DFT results

transition-state theory on rev-vdW-DF2//r2SCAN+rVV10 gives the reaction [C6H13S]* + HfCp(NMe2)3 → NMe2* + [C6H13S]Hf(C5H5)(NMe2)2 (HfCp(NMe2)3 = (cyclopentadienyl)tris(dimethylamido)hafnium) at a full inhibitor layer of hexanethiol (bound by HexSH → C6H13S* + ½ H2; 5.7 per nm²), less one molecule per cell, on bare Ru(0001) (1.57 nm² cell, gas at 10 Pa) (remark: not checked against measurements; from a constrained structure, not a true saddle; with estimated vibrations) a base-10 logarithm of the unimolecular rate constant from the adsorbed state in s⁻¹ at 250 °C of -51.8.
transition-state theory on rev-vdW-DF2//r2SCAN+rVV10 gives the reaction Ru(tmm)(CO)3 → Ru(tmm)(CO)2* + CO* (Ru(tmm)(CO)3 = tricarbonyl(trimethylenemethane)ruthenium) at a full inhibitor layer of butanethiol (bound by BuSH → C4H9S* + ½ H2; 5.6 per nm²) on pristine TiN(100) (10 Pa gas pressure, 1.78 nm² cell) (remark: not checked against measurements; from a constrained structure, not a true saddle; its electronic state is in doubt; the inhibitors move aside, over an unknown barrier; the reference layer relaxed to a lower form; with estimated vibrations) a base-10 logarithm of the unimolecular rate constant from the adsorbed state in s⁻¹ at 250 °C of -45.8.
transition-state theory on rev-vdW-DF2//r2SCAN+rVV10 predicts that the reaction Mo(C6H6)(C6H6·H)* + H2 → Mo(C6H6·H)(H2)* + C6H6 (with further changes of bonds, with the co-reactant's H-H bond parted) on amorphous SiO2 with 4.1 OH per nm², carrying the product of O-H* + Mo(C6H6)2 → O-Mo(C6H6)(C6H6·H)* (10 Pa gas pressure, 1.45 nm² cell) (remark: not checked against measurements; a lower path may exist; from a constrained structure, not a true saddle; one patch of a glass that a learned potential made; the precursor's own reaction is doubtful; the slab has a lower form; with estimated vibrations) has a base-10 logarithm of the unimolecular rate constant from the adsorbed state in s⁻¹ at 250 °C of 0.0.
transition-state theory on optB88-vdW//r2SCAN+rVV10 predicts that the reaction SiMe2(C2H4CF3)(NMe2) → SiC6H13NF3* + CH3* (SiMe2(C2H4CF3)(NMe2) = (dimethylamino)dimethyl(3,3,3-trifluoropropyl)silane) on bare W(110) (1.13 nm² cell, gas at 10 Pa) (remark: r2SCAN+rVV10 missed its lab check on sticking probabilities; with estimated vibrations) has a base-10 logarithm of the unimolecular rate constant from the adsorbed state in s⁻¹ at 250 °C of 2.8.